Computed values

compound	symmetry	system	theory	remark	result
Co2HfP2	P-3m1	-	PBEsol+DMFT	-	largest lasting magnetic moment of any d shell in the paramagnetic regime 0.137 Bohr magnetons; highest instantaneous on-site magnetic moment of the d electrons 1.379 Bohr magnetons; quasiparticle mass enhancement 1.233
Mg6CrS8	Fm-3m	-	PBEsol+DMFT	-	largest lasting magnetic moment of any d shell in the paramagnetic regime 2.982 Bohr magnetons; highest instantaneous on-site magnetic moment of the d electrons 3.235 Bohr magnetons
CoGeNi	P-62m	(10-10) surface, t_film = 11.4 Å	PBEsol+DMFT	-	largest lasting magnetic moment of any d shell in the paramagnetic regime 1.074 Bohr magnetons; highest instantaneous on-site magnetic moment of the d electrons 1.639 Bohr magnetons; quasiparticle mass enhancement 2.559
Zr6CoIn2	P-62m	-	PBEsol+DMFT	-	largest lasting magnetic moment of any d shell in the paramagnetic regime 0.092 Bohr magnetons; highest instantaneous on-site magnetic moment of the d electrons 1.454 Bohr magnetons; quasiparticle mass enhancement 1.024
CsFeF4	P4/nmm	neutral Fe vacancy, 24-atom cell	PBEsol+DMFT	not the ground state	largest lasting magnetic moment of any d shell in the paramagnetic regime 4.776 Bohr magnetons; highest instantaneous on-site magnetic moment of the d electrons 4.796 Bohr magnetons
AsCTi2	R-3m	-	PBEsol+DMFT	-	largest lasting magnetic moment of any d shell in the paramagnetic regime 0.098 Bohr magnetons; highest instantaneous on-site magnetic moment of the d electrons 1.550 Bohr magnetons
KO8S2V	C2/m	neutral interstitial Cu atom (Cu_i), supercell of 36 atoms	PBEsol+DMFT	-	largest lasting magnetic moment of any d shell in the paramagnetic regime 2.946 Bohr magnetons; highest instantaneous on-site magnetic moment of the d electrons 3.036 Bohr magnetons
Bi2NiO6Pt	R3	-	PBEsol+DMFT	-	largest lasting magnetic moment of any d shell in the paramagnetic regime 1.851 Bohr magnetons; highest instantaneous on-site magnetic moment of the d electrons 1.897 Bohr magnetons